Compound  Case  Method  Remark  Result
monoclinic ZrO2  tungsten dopant on a zirconium site, charge 0, spin 1, about C1 symmetry, nucleus: Zr with 7 O at 2.05 to 2.28 Å, 3.44 Å from the atom with the most spin  r2SCAN on HSE06 geometries  not checked against measurements  quadrupole coupling eQVzz/h of ⁹¹Zr -21.0 MHz
amorphous mixed oxide of indium, gallium and zinc in the atomic proportions 5:1:3  O atom (bonded to 3 In and 1 Ga; 3.17 Å from the defect) at an O vacancy holding two H (charge +2; as one H on metal and a hydroxyl; the missing O was bonded to 2 In and 2 Zn; nearest metals In at 1.9 Å, Zn at 2.1 Å, Zn at 2.2 Å, In at 2.6 Å and Zn at 3.7 Å)  r2SCAN meta-GGA  such values missed their lab check; a learned potential made the glass  quadrupole coupling C_Q of ¹⁷O -1.35 MHz; field-gradient asymmetry η 0.77
heavily doped ZnSe (F-43m) with 1.56% substitution of Se by I ([I] = 3.4×10²⁰ cm⁻³)  periodic array of neutral dopants, at the undoped r2SCAN lattice, no spin-orbit coupling  TASK on r2SCAN geometries  not checked against measurements  dopant scattering potential for electrons (rms matrix element times cell volume, between states 0.48 Å⁻¹ apart and 0.94 eV from the band edge) 40 eV Å³
dissociation of adsorbed CH3CHCH2 into CH2CHCH2* and H* on Al-terminated NiAl(100)  -  rev-vdW-DF2  this method missed its lab check  activation barrier from the adsorbed reactant 0.93 eV; energy of the transition state relative to the gas-phase reactant -0.77 eV
amorphous mixed oxide of indium, gallium and zinc in the atomic proportions 3:1:1  O atom (bonded to 1 In, 1 Ga and 1 Zn; 3.93 Å from the defect) at interstitial H (charge -1; as a hydroxyl; nearest metals Ga at 2.4 Å, Zn at 2.5 Å, In at 2.6 Å, In at 2.8 Å and In at 2.9 Å)  LAK on r2SCAN geometries  such values missed their lab check; a learned potential made the glass; it may ionize in a larger cell; metals trap two of the electrons, and in HSE06 such forms are almost never as stable as charge +1; includes a lasting rearrangement of the glass  quadrupole coupling C_Q of ¹⁷O -3.60 MHz
GaN  calcium dopant on a gallium site complexed with a cadmium dopant on a gallium site, net spin 0 μB at charge 0 and 1 μB at charge -1  HSE06 hybrid DFT  the spin is unsure; may be a broken-symmetry spin state  transition level above valence band (0/-1) 0.40 eV; transition level below conduction band (0/-1) 2.81 eV
amorphous Ta2O5 with 4.7 OH groups/nm²  N atom (in C12H29N3Ta; bonded to C and Ta) of the adsorbed product of the step O-H* + Ta(NtBu)(NEt2)3 → O-Ta(NtBu)(NEt2)2* + HNEt2, coverage 0.79 per nm²  r2SCAN ΔSCF on r2SCAN+rVV10 geometries  its lab check passed, but had no case like this; one small patch, and a learned potential made the glass; the surface is metastable, as it has a lower form; the product may have lower forms  core-level N 1s binding energy (from the vacuum level of the adsorbate-free surface, calibrated to one measured line) 400.43 eV
single-layer NbOF2 with the NbOI2-type structure  uniform polarization reversal at fixed lattice, at the transition state  r2SCAN+rVV10  not checked against measurements  shortest Nb-O distance (Nb with 6 neighbors) 1.83 Å; longest Nb-O distance (Nb with 6 neighbors) 2.01 Å; shortest Nb-F distance (Nb with 6 neighbors) 2.06 Å; longest Nb-F distance (Nb with 6 neighbors) 2.11 Å